At the RPA@r2SCAN level, Heusler ZrNi2In shows a formation energy of -0.46 eV atom⁻¹. At the LDA level, Sc4SbTe4 in C2/m, no. 12 (remark: doubtful: it includes the strain energy of another functional's geometry) shows a formation energy of -1.19 eV atom⁻¹. According to PET-OMat-S (machine-learned potential), Pb5S2Se3 in Immm, no. 71 has a formation energy of -0.56 eV atom⁻¹. According to mBEEF, Ti4CAs2N in P-3m1, no. 164 has a formation energy of -1.17 eV atom⁻¹. At the r2SCAN+rVV10 level, AlZr4InC2 in P-6m2, no. 187 shows a formation energy of -0.83 eV atom⁻¹. At the HSE06 level, RhCuAl2 in P63mc, no. 186 shows a formation energy of -0.67 eV atom⁻¹. At the HSE06 level, TiTa2Mn in P4/mmm, no. 123 shows a formation energy of 0.24 eV atom⁻¹. According to r2SCAN+D3(BJ), Cu2ZnI4 in I-42m has a formation energy of -0.59 eV atom⁻¹. According to r2SCAN-L, Nb2WTiC4 in P3m1, no. 156 (remark: doubtful: it includes the strain energy of another functional's geometry) has a formation energy of -0.25 eV atom⁻¹. According to r2SCAN-L, Nb2AuC in R-3m, no. 166 has a formation energy of -0.45 eV atom⁻¹. At the PET-MAD-S 1.6 (machine-learned potential) level, Ga3AlNP3 in Pmm2, no. 25 shows a formation energy of -0.45 eV atom⁻¹. At the r2SCAN level, Sc3GeTe2 in Immm, no. 71 shows a formation energy of -1.26 eV atom⁻¹. According to PBEsol, Zn2Ga2Sn2BiSb5 in C2, no. 5 has a formation energy of 0.00 eV atom⁻¹. According to vdW-DF, iridium trioxide (IrO3) in R-3c, no. 167 (remark: doubtful: it includes the strain energy of another functional's geometry) has a formation energy of -0.78 eV atom⁻¹. According to PET-OMat-S+D3(BJ) (machine-learned potential), silver aluminium sulfide (AgAlS2) in R-3m, no. 166 has a formation energy of -0.81 eV atom⁻¹. According to TPSS, Zr3HfN2 in Amm2, no. 38 (remark: doubtful: it includes the strain energy of another functional's geometry) has a formation energy of -1.33 eV atom⁻¹. Experiment gives CaWO4 (I41/a) a formation enthalpy of -1624.2 kJ/mol (scheelite, 298 K). According to LDA, tetragonal calcium tungsten oxide has a formation energy of -3.00 eV atom⁻¹. At the r2SCAN level, Zr3TiV2C6 in P3m1, no. 156 shows a formation energy of -0.79 eV atom⁻¹. According to PBEsol, MgSiPAs in I212121, no. 24 has a formation energy of -0.35 eV atom⁻¹. According to r2SCAN, Y4ZnGa3 in P4/mmm has a formation energy of -0.62 eV atom⁻¹. According to r2SCAN+rVV10+SOC, Pb4S3Te in C2/m, no. 12 has a formation energy of -0.54 eV atom⁻¹. According to r2SCAN, TiPdNiSn in F-43m has a formation energy of -0.48 eV atom⁻¹. At the r2SCAN-L level, Cu2PbSe2Te in Imm2, no. 44 (remark: doubtful: it includes the strain energy of another functional's geometry) shows a formation energy of -0.21 eV atom⁻¹. At the SevenNet-l3i5+D3(BJ) (machine-learned potential) level, BiGaSb2S6 in R3m, no. 160 shows a formation energy of -0.43 eV atom⁻¹.